Computed values

Sb2STe2 (space group R3m) by r2SCAN+rVV10 → lowest optical-branch frequency at the BZ center (negative for an imaginary mode) 29.87 cm-1
carborundum (space group Pnnm) by GFN1-xTB (tight binding) → lowest optical-branch frequency at the BZ center (negative for an imaginary mode) 198.6 cm-1
VNbN2 (space group P3m1) by MACE-MPA-0 (machine-learned potential) (remark: doubtful: it relaxed to a cell whose proportions differ from the given one's by over 8%) → lowest optical-branch frequency at the BZ center (negative for an imaginary mode) 107.6 cm-1
Zn2SSe (space group P3m1), under biaxial strain of +4.5% in the (0001) plane by GGA-PBEsol → lowest optical-branch frequency at the BZ center (negative for an imaginary mode) 33.18 cm-1
CoNiCu2 (space group Cmmm) by MACE-MPA-0 (machine-learned potential) → lowest optical-branch frequency at the BZ center (negative for an imaginary mode) 93.91 cm-1
Y2BiNbO7 (space group Imma) by MACE-MPA-0 (machine-learned potential) → lowest optical-branch frequency at the BZ center (negative for an imaginary mode) -130.8 cm-1
ScGaZnO4 (space group R3m) by PET-MAD-S 1.6+D3(BJ) (machine-learned potential) → lowest optical-branch frequency at the BZ center (negative for an imaginary mode) 103.0 cm-1
GaAlSb2 (space group R3m), under biaxial strain of +1.5% in the (0001) plane by PET-MAD-S 1.6 (machine-learned potential) → lowest optical-branch frequency at the BZ center (negative for an imaginary mode) 45.98 cm-1
rhombohedral Sb (space group R-3m), -0.75% uniaxial strain along [1-100] by SevenNet-l3i5 (machine-learned potential) → lowest optical-branch frequency at the BZ center (negative for an imaginary mode) 94.84 cm-1
wurtzite AlN (space group P63mc), -2.4% biaxial strain in the (10-10) plane, other dimensions held by GGA-PBEsol → lowest optical-branch frequency at the BZ center (negative for an imaginary mode) 233.4 cm-1, average high-frequency dielectric constant 4.489; vs expt.: unstrained AlN (P63mc): electronic permittivity 4.6
WMo2Si6 (space group C222), -4.5% uniaxial strain along [010], other dimensions held by GGA-PBEsol → lowest optical-branch frequency at the BZ center (negative for an imaginary mode) 175.6 cm-1
SnGeO4 (space group Cmmm) by r²SCAN → lowest optical-branch frequency at the BZ center (negative for an imaginary mode) 133.2 cm-1
Ga3RuC4 (space group Immm) by GGA-PBEsol → lowest optical-branch frequency at the BZ center (negative for an imaginary mode) 83.16 cm-1
NiZnSe2 (space group R-3m), under biaxial strain of -2.4% in the (0001) plane by PET-OMat-S (machine-learned potential) → lowest optical-branch frequency at the BZ center (negative for an imaginary mode) 73.27 cm-1
In2GaSb3N6 (space group Cm) by PET-MAD-S 1.6 (machine-learned potential) → lowest optical-branch frequency at the BZ center (negative for an imaginary mode) 52.50 cm-1
CdZnSe2 (space group P-4m2) by PET-OMAD-S (machine-learned potential) → lowest optical-branch frequency at the BZ center (negative for an imaginary mode) 54.36 cm-1
Cs2HF (space group R-3m), -1.2% axial strain in the [0001] direction by DFT-LDA (remark: doubtful) → lowest optical-branch frequency at the BZ center (negative for an imaginary mode) 48.50 cm-1
Pb4Te3Se (space group Pm-3m) by MACE-MPA-0 (machine-learned potential) → lowest optical-branch frequency at the BZ center (negative for an imaginary mode) -59.15 cm-1
silicon dioxide (space group Imma), under biaxial strain of +0.8% in the (100) plane by r²SCAN → lowest optical-branch frequency at the BZ center (negative for an imaginary mode) -47.45 cm-1
B6N5P (space group Cm) by GFN1-xTB (tight binding) → lowest optical-branch frequency at the BZ center (negative for an imaginary mode) 274.4 cm-1
Nb3RuCN2 (space group I4mm) by GGA-PBEsol → lowest optical-branch frequency at the BZ center (negative for an imaginary mode) -114.2 cm-1
NbCrSi (space group P3m1) by GGA-PBEsol → lowest optical-branch frequency at the BZ center (negative for an imaginary mode) 68.99 cm-1
Mg4CdPdAs4 (space group Pm) by MACE-MPA-0 (machine-learned potential) → lowest optical-branch frequency at the BZ center (negative for an imaginary mode) 36.65 cm-1
AuCu3Sn4 (space group P2/m) by SevenNet-0 (machine-learned potential) → lowest optical-branch frequency at the BZ center (negative for an imaginary mode) 27.93 cm-1